{"formula": "Mo diffusion along the coincidence interface of Ru(0001) with O-terminated α-quartz SiO2(0001)", "case": "matched at 13:4 surface cells, rotated by 13.9°, SiO2 strained by -0.9% and -0.9%", "xc": "r2SCAN", "remark": "this method missed its lab check; an idealized interface; metastable, as the host can rebuild around the defect", "excess energy of interstitial or interstitialcy Mo over the most favorable Mo state there [eV]": 0.55}